First-principles data

| compound | space group | method | ρ [g/cc] | E_compound − E_competing phases [meV/atom] | cohesive energy per atom [eV atom⁻¹] | DOS at the Fermi level [per eV per atom] |
|---|---|---|---|---|---|---|
| YMgAu2 | Fm-3m | PBE | 10.05 | -35 | 3.74 | 0.53 |